DFT results

When TiY2LaO [P4/mmm, no. 123] is calculated with SCAN+rVV10, the volume per atom is 22.6 A^3/atom. We ran MEAM (force field) on Si7C [I-42m, no. 121] (at 10 gigapascals) and found that its volume per atom is 16.2 A^3/atom. When epsilon1-Cu3Ge [Pmmn] is calculated with DFT-PBEsol (remark: without LO-TO splitting), the highest Γ-point phonon frequency is 244 1/cm. We ran HISS on GaZn2Ti3 [P4/mmm, no. 123] ((001) plane strained biaxially by +1.5%) and found that its density of states within about 0.2 eV of the Fermi energy is 0.606 states/eV per atom, its E_strain is 3.684 meV/atom and its average in-plane stress (tensile positive) is 1.995 GPa. When CuSn2 [C2/c, no. 15] is calculated with DFT-r2SCAN, the density of states within about 0.2 eV of the Fermi energy is 0.403 states/eV per atom, the orientationally averaged unscreened plasma frequency is 7.301 eV and the direction-averaged ρλ is 10.47 10⁻¹⁶ Ω m². When MgTiRhTl [F-43m] is calculated with WC, the volume per atom is 16.8 A^3/atom. When LuAgSSe [R-3m] (+3% biaxial strain in the (11-20) plane, other dimensions held) is calculated with DFT-r2SCAN, the wavenumber of the lowest-lying optical phonon at the Brillouin zone centre (negative if imaginary) is 30.07 1/cm, the average high-frequency dielectric constant is 7.417 and the isotropically averaged refractive index n(λ → ∞) is 2.723. We ran DFT-r2SCAN on NbBiBa2O6 [R-3, no. 148] ((0001) plane strained biaxially by -2%) and found that its wavenumber of the lowest-lying optical phonon at the Brillouin zone centre (negative if imaginary) is -63.32 1/cm, its average high-frequency dielectric constant is 5.445, its isotropically averaged refractive index n(λ → ∞) is 2.333 and its birefringence (n_e − n_o) is -0.003.